First-principles data

1. Pb4Si3C (P3m1): PBEsol elastic constant C33 107.2 GPa, elastic constant C44 20.93 GPa, Poisson's ratio (Hill average) 0.294, longitudinal speed of sound in a polycrystal 3.437 km/s, transverse speed of sound in a polycrystal 1.856 km/s, elastic Debye temperature 206.4 K
2. AuInPd2 (P4/mmm): N12 (remark: without LO-TO splitting) highest zone-center phonon frequency 170 cm-1
3. FeZn (Pm-3m): SevenNet-0 (machine-learned potential) formation energy 0.07 eV/atom
4. ordered Mg0.5Zn0.5O (P-3m1), P = 5 GPa: r2SCAN change in volume -2.608 %